DFT results

1. NaLiPt2Al2 (space group P-3m1), (0001) surface: r2SCAN+rVV10 surface energy γ 0.77 J/m^2
2. LaZrRe$_4$ (space group P$\bar{3}$m1), (0001) facet, different surface termination: PBE surface energy γ 1.36 J/m^2
3. hexagonal MoP, (10$\bar{1}$1) facet: PBE surface energy γ 1.94 J/m^2
4. BaBeSe$_2$ (space group C2/c), (22$\bar{1}$) facet: r2SCAN+rVV10 surface energy γ 0.45 J/m^2
5. CsZr$_2$Te$_3$ (space group P$\bar{6}$m2), (11$\bar{2}$0) facet: r2SCAN surface energy γ 0.34 J/m^2
6. CsCl-type TiZn, (210) facet: r2SCAN+rVV10 surface energy γ 2.45 J/m^2
7. RaBaPt2P2 (space group P21), (100) surface: r2SCAN surface energy γ 0.56 J/m^2
8. B2 AgCd, (110) facet: r2SCAN surface energy γ 0.84 J/m^2
9. CaNiN (space group P4$_2$/mmc), (001) facet, without spin polarization: r2SCAN+rVV10 surface energy γ 1.62 J/m^2
10. Li$_2$BaGe (space group Pmmn), (010) facet: PBE surface energy γ 0.53 J/m^2
11. Cr2B (space group I4/mcm), (211) surface, no spin: PBE surface energy γ 3.38 J/m^2
12. LaPt$_2$Si$_2$ (space group P4/nmm), (100) facet: r2SCAN surface energy γ 1.27 J/m^2